First-principles data

## tetragonal HfZrGe2O8 (space group I-4)
DFT-PBE results
average electron effective mass: 0.83 m₀

## tetragonal Ba2TeS (space group P4/mmm)
DFT-PBEsol results
average electron effective mass: 0.36 m₀

## BiTeI (space group P63mc), sheet, 1 layer
PBE+D3(BJ) results
average electron effective mass: 0.19 m₀

## monoclinic Sc2InAlGaN5 (space group Cm)
vdW-DF-cx results
average electron effective mass: 0.53 m₀

## Li8SeS3 (space group Pm-3m)
DFT-PBEsol results
average electron effective mass: 0.38 m₀

## CdZnAlGa3O8 (space group Cm)
DFT-PBE results
average electron effective mass: 0.22 m₀

## monoclinic Zr3Ge3N8 (space group C2)
DFT-PBEsol results
average electron effective mass: 0.74 m₀

## monoclinic MgZn2CdO4 (space group Pm)
mBJ results
average electron effective mass: 0.36 m₀

## monoclinic Mo3SSe5 (space group Cm)
PBE+D3(BJ) results
remark: doubtful
average electron effective mass: 0.56 m₀

## Na2TaNbO6 (space group R3)
DFT-PBEsol results
average electron effective mass: 0.61 m₀

## orthorhombic Al2Ga2As3Sb (space group Pmm2)
DFT-PBEsol results
average electron effective mass: 0.13 m₀

## trigonal PbHgTe2 (space group P3m1), sheet, 1 ML
rev-vdW-DF2 results
average electron effective mass: 0.06 m₀

## tetragonal CdTeMoO6 (space group P-421m)
DFT (LDA) results
average electron effective mass: 1.56 m₀

## orthorhombic SrH4O3 (space group Pmc21)
revPBE+D3(BJ) results
average electron effective mass: 0.49 m₀

## monoclinic Na2H8AsPO10 (space group Pm)
DFT-PBE results
average electron effective mass: 0.69 m₀

## triclinic SnSiGe2O8 (space group P-1)
DFT-r2SCAN results
average electron effective mass: 0.21 m₀